First-principles data

According to harmonic transition-state theory on RPBE//rev-vdW-DF2, CH₃CH₂I(a) → C₂H₅(a) + I(a) on the Ru(0001) surface with a preadsorbed fluorine density of 11.8 atoms/nm² (1.02 nm² cell) (remark: the layer rearranges into a higher form than its reference, and a lower one may exist; the barrier may be far too high, as the path may not begin at the reactant's lowest pose; only an estimate, as no saddle converged) has a 300 °C reverse rate constant per site at unit coverages, log10(k/s⁻¹) of -0.2.
According to harmonic transition-state theory on optB88-vdW//rev-vdW-DF2, the reaction SiH3CH3* → CH3* + SiH3* on Si-terminated IrSi(011) (axes b < a < c) precovered with 2.5 CH2CHCH2 per nm² (1.57 nm² cell) (remark: the same calculation in rev-vdW-DF2 missed its lab check on clean surfaces' barriers; the layer rearranges into a higher form than its reference, and a lower one may exist) has a 300 °C reverse rate constant per site at unit coverages, log10(k/s⁻¹) of -15.1.
At the harmonic transition-state theory on rev-vdW-DF2 level, SiH₃Cl* → SiH₃* + Cl* on Ni/Si-terminated NiSi(111) with 1.3 iPr-amd per nm² (1.54 nm² cell, iPr-amd: N,N'-diisopropylacetamidinate) (remark: this method missed its lab check on clean surfaces' barriers; only an estimate, as no saddle converged) shows a 300 °C reverse rate constant per site at unit coverages, log10(k/s⁻¹) of 1.0 and a common logarithm of the reaction probability per surface collision from the gas phase at 300 °C, layer blocking not included of -1.4.
At the harmonic transition-state theory on r²SCAN+rVV10//rev-vdW-DF2 level, the reaction Al(dmap)I2* → Al(dmap)I* + I* on Al/Ni-terminated NiAl(110) (dmap: 1-dimethylamino-2-propoxide) (remark: the same calculation in rev-vdW-DF2 missed its lab check on barriers; the barrier may be too low, as DFT didn't follow the whole path) shows a 300 °C reverse rate constant per site at unit coverages, log10(k/s⁻¹) of 5.3.